| crystal | symmetry | system | functional | remark | result |
|---|---|---|---|---|---|
| boron nitride (BN) | F-43m, cubic | vacancy-mediated F diffusion on the N sublattice, zinc-blende, +3 charge state | HSE06 hybrid DFT | The guest and the vacancy have formal charges of one sign, so they may repel, and be kept together only by the definition | migration barrier in all three dimensions 6.06 eV; highest saddle-point energy for solute jumps 4.44 eV |
| tungsten molybdenum manganese boride (W2MoMn3B4) | Amm2, orthorhombic | B(i) migration, path: the easiest | r2SCAN on a learned potential's paths | - | migration energy 2.00 eV |
| boron arsenide (BAs) | - | Ti(i) migration, zinc-blende, neutral, unpaired electrons: 2 | RPA+ on r2SCAN's orbitals | r2SCAN's own value at that k-point differs by 0.39 eV from that with the cell's usual sampling, so the defect's levels disperse or its state differs; this method missed its lab check | migration energy for three-dimensional diffusion 2.99 eV |
| disilicon dinitride oxide (Si2N2O) | - | H(i) migration, orthorhombic, -1 charge state | RPA+ on HSE06's orbitals | this method missed its lab check | migration energy along the [0 1 0] direction 0.95 eV |
| gallium(III) oxide (Ga2O3) | - | Cu(i) migration, β-phase, +2 charge state, unpaired electrons: 1 | HSE06 hybrid DFT | this method missed its lab check | migration energy along the [0 1 0] direction 0.29 eV |
| SiGe | F-43m | Al migration by the interstitial mechanism, ordered zinc-blende, charge +1 | r2SCAN meta-GGA | At the highest saddle the closed shell isn't the lowest electronic state; If the spin changes on the way, to 2 unpaired electrons, the barrier in r2SCAN could be as low as 1.22 eV | migration barrier in all three dimensions 1.32 eV |
| aluminum nitride (AlN) | - | Mo(i) migration, +2 charge state, unpaired electrons: 2 | HSE06 hybrid DFT | this method missed its lab check | (0 0 1) in-plane migration barrier 2.30 eV |
| ZnS | - | B migration by the interstitial mechanism, zinc-blende, charge -1 | CCSD(T) embedded in RPA+ | this method missed its lab check | migration energy for three-dimensional diffusion 0.70 eV |
| LaYAsS | R3m, rhombohedral | S(i) migration, path: the easiest | r2SCAN+rVV10 on a learned potential's paths | - | migration energy 1.61 eV |
| ZnSe | F-43m | Ru migration by the interstitial mechanism, zinc-blende, charge 0, unpaired electrons: 2 | r2SCAN meta-GGA | - | migration barrier in all three dimensions 0.83 eV |
| aluminum oxide (Al2O3) | - | Fe(i) migration, θ-phase, +1 charge state, unpaired electrons: 3 | CCSD(T) embedded in RPA+ | this method missed its lab check | migration energy along the [0 1 0] direction 0.26 eV |
| yttrium fluoride (YF3) | Pnma, orthorhombic | Au(i) migration, orthorhombic, -1 charge state | r2SCAN meta-GGA | - | migration barrier in all three dimensions 0.92 eV |